amorphous In-Zn oxide (In:Zn = 1:3), O atom (bonded to 4 Zn; 3.35 Å from the defect) at interstitial H (charge +1; as a hydroxyl; nearest metals Zn at 2.4 Å, Zn at 2.5 Å, In at 2.6 Å, In at 2.9 Å and Zn at 2.9 Å) by HSE06 on r2SCAN geometries (remark: such values missed their lab check; a learned potential made the glass; includes a lasting rearrangement of the glass) -> quadrupole coupling C_Q of ¹⁷O 2.90 MHz